Calculated properties

bare (0001) surface of α-Al2O3, C atom (bonded to 2 H, C and Ga, and to Al of the surface) of intact adsorbed GaEt3, coverage 0.73 per nm² / r2SCAN on r2SCAN+rVV10 geometries (remark: at best metastable, as a reacted form is lower) / atoms-in-molecules (AIM) charge on C in the ground state: -0.67 e / net Bader charge of the core-ionized carbon atom, core-hole charge included: -1.32 e / ΔN_Bader of the adsorbate (core-hole state minus ground state, overestimates charge transfer): 0.16
monoclinic hafnium(IV) oxide, C substitutional on O next to a N substitutional on O, charge +1, on the O site with 3 Hf at 2.04 to 2.14 Å, atom: C with 1 N at 1.30 Å and 4 Hf at 2.31 to 2.84 Å, part of the defect / DFT-r2SCAN / QTAIM atomic charge of C in the ground state: -0.15 e
bare RuAl (110) substrate, C atom (in C8H12Pt; bonded to 2 H and Pt, and to Ru of the surface) of reacted Pt(MeCp)Me3 (split into C8H12Pt (on Al and Ru), CH3 (on Al and Ru) and H (on Ru)), coverage 1.00 per nm² / r2SCAN on r2SCAN+rVV10 geometries (remark: other products may be lower) / atoms-in-molecules (AIM) charge on C in the ground state: -0.22 e / net Bader charge of the core-ionized carbon atom, core-hole charge included: -1.00 e / ΔN_Bader of the adsorbate (core-hole state minus ground state, overestimates charge transfer): 0.96
elemental ruthenium (Fm-3m), C in an interstitial site at the coherent twin boundary with (111) twin plane / DFT-r2SCAN / carbon Bader net charge at the most energetically favourable site within the fault: -0.89 e / distance between carbon and its closest atom at the energetically most favorable site in the fault: 1.967 Å / Q_Bader(C), far from the fault: -0.90 e / distance between C and its closest neighboring atom, far from the fault: 2.016 Å / relaxation volume far from the fault: 7.2 Å³
clean (001)-oriented C54 TiSi2 surface, C atom (bonded to H, O and 2 C) of intact adsorbed AlMe2(OiPr), coverage 0.64 per nm² / r2SCAN on r2SCAN+rVV10 geometries (remark: the thin slab distorts; the surface is metastable, as it has a lower form; a bond of the surface opens) / atoms-in-molecules (AIM) charge on C in the ground state: 0.46 e / net Bader charge of the core-ionized carbon atom, core-hole charge included: -0.58 e / ΔN_Bader of the adsorbate (core-hole state minus ground state, overestimates charge transfer): 0.42
bare NiAl (110) substrate, C atom (in C5MoO5; bonded to O and Mo; one of 5 alike) of reacted Mo(CO)6 (split into C5MoO5 (on Al and Ni) and CO (on Ni)), coverage 1.08 per nm² / r2SCAN on r2SCAN+rVV10 geometries (remark: other products may be lower) / atoms-in-molecules (AIM) charge on C in the ground state: 0.77 e / net Bader charge of the core-ionized carbon atom, core-hole charge included: 0.14 e / ΔN_Bader of the adsorbate (core-hole state minus ground state, overestimates charge transfer): 0.88 / max–min spread in initial-state C 1s chemical shifts among like atoms: 0.13 eV
2H-WS2 (P63/mmc), C on S's site next to C on S's site, 2H polytype, at the measured lattice, charge -2, atom: C with 1 C at 1.74 Å and 3 W at 2.03 Å, part of the defect / DFT-r2SCAN / QTAIM atomic charge of C in the ground state: -0.94 e
clean Mo(110), C atom (bonded to H, C and S, and to Mo of the surface) of intact adsorbed thiophene, coverage 0.89 per nm² / r2SCAN on r2SCAN+rVV10 geometries (remark: at best metastable, as a reacted form is lower) / atoms-in-molecules (AIM) charge on C in the ground state: -0.34 e / net Bader charge of the core-ionized carbon atom, core-hole charge included: -1.15 e / ΔN_Bader of the adsorbate (core-hole state minus ground state, overestimates charge transfer): 0.87
bare TiN (100) substrate, C atom (in C2H6N; bonded to 3 H and N; one of 2 alike) of the adsorbed product of the step Hf(NMe2)4 → Hf(NMe2)3* + NMe2*, coverage 0.86 per nm² / r2SCAN on r2SCAN+rVV10 geometries (remark: the program warned about the relaxation's electronic state; the product may have lower forms; the hole is probably overscreened in this small cell) / net Bader charge of the core-ionized carbon atom, core-hole charge included: -0.75 e / ΔN_Bader of the adsorbate (core-hole state minus ground state, overestimates charge transfer): 0.60
bare β-Si3N4(0001), C atom (in C2H3O; bonded to O and C, and to N of the surface) of reacted acetic acid (split into C2H3O (on N and Si) and OH (on Si)), coverage 0.67 per nm² / r2SCAN on r2SCAN+rVV10 geometries (remark: the surface is metastable, as it has a lower form; other products may be lower) / atoms-in-molecules (AIM) charge on C in the ground state: 1.36 e
gaseous fluorotrimethylsilane (SiMe3F), C atom (bonded to 3 H and Si; one of 3 alike), isolated molecule / r2SCAN on r2SCAN+rVV10 geometries / atoms-in-molecules (AIM) charge on C in the ground state: -0.69 e / net Bader charge of the core-ionized carbon atom, core-hole charge included: -1.38 e
bare Si(100), with buckled dimers (p(2×2)), C atom (bonded to O and Mo, and to Si of the surface) of intact adsorbed Mo(CO)6, coverage 0.85 per nm² / r2SCAN on r2SCAN+rVV10 geometries (remark: at best metastable, as a reacted form is lower; less sure, as electrons probably drifted into a level that the hole pulls down) / net Bader charge of the core-ionized carbon atom, core-hole charge included: -0.56 e / ΔN_Bader of the adsorbate (core-hole state minus ground state, overestimates charge transfer): 0.46